Formula	Case	Method	Remark	Result
reaction Ti(N(CH3)2)3(Cp)* → Ti(CH3NCH2)(N(CH3)2)2(Cp)* + H* on Si-terminated C49-TiSi2(021) (axes a < c < b)	-	rev-vdW-DF2	-	breaking C-H bond distance at the TS 1.53 angstrom; magnitude of the TS imaginary frequency with the slab atoms held fixed 391 cm⁻¹; Bader charge on the adsorbate in the transition state (net) 0.09 e; zero-point vibrational energy correction to the forward reaction barrier -0.20 eV
WF6 on GaN(0001) with H bonded to the outermost Ga layer, one free Ga site per four	non-dissociative adsorption, θ = 0.95 nm⁻²	rev-vdW-DF2//r2SCAN+rVV10	not checked against measurements; the slab has an unscreened polarization field; a bond of the surface opens	ΔE_ads (negative means binding) -0.55 eV
Pd substituting for one Mo atom at a depth of 4.1 Å in Si-terminated Mo3Si(110)	-	RPBE on rescaled rev-vdW-DF2 geometries	the same calculation in rev-vdW-DF2 missed its lab check on pure metals	formation energy of substitutional Pd on the Mo site (referenced to the elemental solids) 1.27 eV
CH3CH2O on Cl-precovered Ir(111) (7.8 Cl/nm²)	slab cell with a surface area of 1.03 nm²	rev-vdW-DF2	the layer rearranges into a higher form than its reference, and a lower one may exist; the search may have missed a lower arrangement of the layer	nearest surface Ir distance from adsorbate O 1.93 angstrom; maximum C-H bond length within the adsorbate 1.11 angstrom; carbon–carbon bond length in the adsorbate 1.52 angstrom; C-O bond length of the adsorbed species 1.42 angstrom
hydroxyl-covered (0001) face of alpha-Al2O3 with 15.3 bridged OH groups/nm²	band of the antisymmetric deformation of CH3 bonded to N (mixed with the antisymmetric deformation of CH3 bonded to Si; 4 modes per cell) at the reacting site before the step O-H* + O-SiMe2(NMe2)* → (O)2SiMe2* + HNMe2 (earlier: SiMe2(NMe2)2 binds at O-H and loses NMe2 as HNMe2), 1.4 nm² per periodic cell	DFT (PBEsol)	such values missed their lab check in r2SCAN+rVV10	intensity-weighted average harmonic wavenumber 1426 cm⁻¹
one adsorbed Si atom on an Pd(111) substrate	-	RPBE	the same calculation in r2SCAN+rVV10 missed its lab check on barriers; the slab's magnetism may be an artefact	hopping diffusion barrier E_hop along the lowest-barrier direction 0.219 eV
amorphous indium tantalum oxide (In:Ta = 5:1 in atomic ratio) with interstitial hydrogen	averaged over 4 sites with 2 In around the site, E_F at the CBM, relative to ½H2	HSE06 hybrid DFT	a learned potential made the glass; not checked against measurements; single trapped electrons weren't searched, and may be lower in hybrids	formation energy E_form at net charge -1, using only hydride-type structures at net charge -1 0.93 eV
the reaction RhCp(CO)2* + O* → Rh(CO)2* + cyclo[CH(O)CHCHCHCH]* on Rh(100)	-	rev-vdW-DF2	this method puts whole depositions too far uphill; an adsorbate's ring lies on the surface, and has nearly left its metal	reaction energy E_rxn, non-interacting separate adsorbates -0.02 eV